DFT results

When CeSiO (Cmcm) is calculated with r²SCAN, the shear modulus is 56 GPa and the Young's modulus is 130 GPa.

We ran r²SCAN on promethium selenide (PmSe) (Fm-3m) and found that its shear modulus is 34 GPa and its Young's modulus is 89 GPa.

We ran r²SCAN+rVV10 on intermetallic Re2Rh (Cmcm) and found that its shear modulus is 193 GPa and its Young's modulus is 494 GPa.

We ran r²SCAN+rVV10 on CaBi6O4(PO4)4 (P-1) and found that its shear modulus is 43 GPa and its Young's modulus is 110 GPa.

When Fe3Pt4Cu (P4/mmm) is calculated with r²SCAN, the shear modulus is 86 GPa and the Young's modulus is 229 GPa.

We ran r²SCAN on titanium nitride (Ti3N) (R-3c) and found that its shear modulus is 88 GPa and its Young's modulus is 224 GPa.

We ran r²SCAN+D4 on Ti3Te2 (I4/mmm) and found that its shear modulus is 30 GPa and its Young's modulus is 74 GPa.

We ran r²SCAN+U+rVV10 on MoO(PO4) (P4/n) and found that its shear modulus is 56 GPa and its Young's modulus is 131 GPa.

We ran r²SCAN on LaTh3S4 (C2/m) and found that its shear modulus is 41 GPa and its Young's modulus is 109 GPa.

We ran r²SCAN on K2UOS3 (Pnma) and found that its shear modulus is 12 GPa and its Young's modulus is 31 GPa.

We ran r²SCAN on Mg7GeSb8F40 (P1) and found that its shear modulus is 23 GPa and its Young's modulus is 58 GPa.

When intermetallic LaGaBi2 (P6/mmm) is calculated with r²SCAN+rVV10, the shear modulus is 34 GPa and the Young's modulus is 86 GPa.